[HISS] Y6RhZn5 [Cmmm]: DOS within ~0.4 eV of EF = 0.485 states/eV per atom
[PBEsol] Pd3Au2Al [C2/m]: DOS within ~0.4 eV of EF = 0.298 states/eV per atom
[PBEsol] BaSrNi4Zn6 [Amm2]: DOS within ~0.4 eV of EF = 0.563 states/eV per atom, alloy formation enthalpy from the Cmcm parent compounds SrNi2Zn3 and BaNi2Zn3 = 4.726 meV atom⁻¹
[PBEsol] Sc8GeAs5 [I-4], yttrium-on-scandium substitution (Y_Sc) (site 2 of 2), 1 out of 16: DOS within ~0.4 eV of EF = 0.842 states/eV per atom
[PBEsol] HfCo2NiSi5 [P3m1]: DOS within ~0.4 eV of EF = 0.382 states/eV per atom
[LDA] La6As2P3Se [P-1]: DOS within ~0.4 eV of EF = 0.218 states/eV per atom
[PBEsol] Cd2OS [Cmc21]: DOS within ~0.4 eV of EF = 0.087 states/eV per atom
[HSE06] YCo2Si2 [I4/mmm], neutral Co vacancy, 25-atom cell: DOS within ~0.4 eV of EF = 0.274 states/eV per atom